Computed values

1. alpha-Al<sub>2</sub>O<sub>3</sub>, Ag<sub>i</sub>: r2SCAN with HSE06 band edges (remark: a lower state may be missing) minimum stable charge state -1 e
2. ZrO2 [Pca21], Mn on Zr's site: r2SCAN with HSE06 band edges (remark: a further charge may be stable; this method missed its lab check) minimum stable charge state -2 e
3. orthorhombic Si<sub>2</sub>CN<sub>4</sub> [Aea2, no. 41], F<sub>i</sub>: DD-RSH-CAM (remark: a lower state may be missing; this method missed its lab check) minimum stable charge state -1 e
4. monoclinic ScAl<sub>7</sub>N<sub>8</sub> [Cm, no. 8], C<sub>Al</sub>, ordered alloy, Wyckoff position 2a, coordinated by 4 N at an average distance of 1.91 Å: DD-RSH-CAM (remark: a charge may not be stable; this method missed its lab check) minimum stable charge state -3 e
5. rutile SnO<sub>2</sub> [P4<sub>2</sub>/mnm, no. 136], As<sub>O</sub>: r2SCAN with HSE06 band edges (remark: a further charge may be stable; a lower state may be missing; this method missed its lab check) minimum stable charge state 0.00 e
6. InAs, Mo<sub>i</sub>: r2SCAN+rVV10 with HSE06 band edges (remark: a lower state may be missing; a further charge may be stable; this method missed its lab check) minimum stable charge state 0.00 e
7. rhombohedral Bi2Te3 [R-3m], interstitial C: HSE06 hybrid DFT (remark: a lower state may be missing; this method missed its lab check) minimum stable charge state -2 e
8. zinc-blende GaSb [F-43m], C on Ga's site: r2SCAN+rVV10 with HSE06 band edges (remark: this method missed its lab check) minimum stable charge state -1 e
9. cristobalite-like GeSe<sub>2</sub> [I-42d, no. 122], O<sub>Se</sub>: r2SCAN+rVV10 with HSE06 band edges (remark: a further charge may be stable; the carriers may be the host's own) minimum stable charge state -2 e
10. β-Si<sub>3</sub>N<sub>4</sub> [P6<sub>3</sub>/m, no. 176], B<sub>N</sub>, 2c Wyckoff site, 3 Si neighbors, mean distance 1.73 Å: HSE06 hybrid DFT minimum stable charge state -2 e
11. cubic BAs, Ti<sub>i</sub>: HSE06 hybrid DFT (remark: a lower state may be missing; this method missed its lab check) minimum stable charge state -1 e
12. cubic Y<sub>2</sub>O<sub>3</sub>, W<sub>Y</sub>, lattice site of multiplicity 8 and Wyckoff letter a, bonded to 6 O, bond lengths averaging 2.28 Å: HSE06 hybrid DFT (remark: a charge may not be stable; the carriers may be the host's own) minimum stable charge state -1 e
13. GeSi3 [P-4m2], Pd on Ge's site, an ordered alloy: HSE06 hybrid DFT (remark: a charge may not be stable; this method missed its lab check) minimum stable charge state -1 e
14. 2H-MoS<sub>2</sub>, Ga<sub>Mo</sub>: HSE06 hybrid DFT (remark: a lower state may be missing; not checked against measurements) minimum stable charge state -2 e
15. CdI2-type HfS<sub>2</sub>, Ge<sub>S</sub>: r2SCAN+rVV10 with HSE06 band edges (remark: a charge may not be stable; a further charge may be stable) minimum stable charge state -2 e
16. AlN, Co<sub>Al</sub>: HSE06 hybrid DFT (remark: a charge may not be stable; this method missed its lab check) minimum stable charge state -2 e
17. InP, Pd<sub>In</sub>: HSE06 hybrid DFT (remark: a charge may not be stable) minimum stable charge state -2 e
18. FeSi-type RuSi [P213], interstitial Mo: HSE06 hybrid DFT (remark: a lower state may be missing; a further charge may be stable; this method missed its lab check) minimum stable charge state 0.00 e
19. monoclinic HfZrO<sub>4</sub> [P2<sub>1</sub>, no. 4], Mg<sub>Hf</sub>, chemically ordered alloy: DD-RSH-CAM minimum stable charge state -2 e
20. rhombohedral Sb2Te3 [R-3m], Ga on Sb's site: DD-RSH-CAM (remark: a further charge may be stable; a charge may not be stable; this method missed its lab check) minimum stable charge state -2 e
21. tausonite (SrTiO<sub>3</sub>), Mg<sub>Sr</sub>: r2SCAN with HSE06 band edges minimum stable charge state 0.00 e
22. cubic Cu<sub>2</sub>O [Pn-3m, no. 224], P<sub>Cu</sub>: r2SCAN with HSE06 band edges (remark: a charge may not be stable) minimum stable charge state -2 e
23. hexagonal La<sub>2</sub>O<sub>3</sub> [P-3m1, no. 164], F<sub>O</sub>, 1a site, nearest neighbours 6 La + 6 O, d<sub>avg</sub> = 2.94 Å: r2SCAN with HSE06 band edges (remark: a further charge may be stable; this method missed its lab check) minimum stable charge state 0.00 e
24. monoclinic GaAl<sub>7</sub>N<sub>8</sub> [Cm, no. 8], Mo<sub>i</sub>, chemically ordered alloy: HSE06 hybrid DFT (remark: a lower state may be missing; a charge may not be stable; a further charge may be stable; this method missed its lab check) minimum stable charge state -2 e
25. α-As<sub>2</sub>Se<sub>3</sub>, P<sub>i</sub>: HSE06 hybrid DFT (remark: a lower state may be missing; a charge may not be stable; a further charge may be stable; this method missed its lab check) minimum stable charge state -3 e
26. ferroelectric LiNbO<sub>3</sub> [R3c, no. 161], As<sub>Nb</sub>: HSE06 hybrid DFT minimum stable charge state -2 e
27. rhombohedral ZnInGaO<sub>4</sub> [R3m, no. 160], Re<sub>Zn</sub>: r2SCAN with HSE06 band edges (remark: a lower state may be missing; a further charge may be stable) minimum stable charge state 1 e
28. zinc-blende ZnSe [F-43m], Fe on Zn's site: r2SCAN with HSE06 band edges (remark: a charge may not be stable; this method missed its lab check) minimum stable charge state -1 e
29. cubic diamond (C), B<sub>i</sub>: HSE06 hybrid DFT (remark: a lower state may be missing; the guest may have taken a host atom's site; this method missed its lab check) minimum stable charge state -2 e
30. alpha-SnO [P4/nmm, no. 129], Ta<sub>Sn</sub>: r2SCAN+rVV10 with HSE06 band edges (remark: a further charge may be stable; this method missed its lab check) minimum stable charge state 0.00 e
31. AlSb [F-43m], interstitial Ni: HSE06 hybrid DFT (remark: a lower state may be missing; a charge may not be stable; this method missed its lab check) minimum stable charge state -2 e
32. sinoite (Si<sub>2</sub>ON<sub>2</sub>), Cr<sub>Si</sub>: DD-RSH-CAM (remark: a further charge may be stable; the carriers may be the host's own; a charge may not be stable; this method missed its lab check) minimum stable charge state -4 e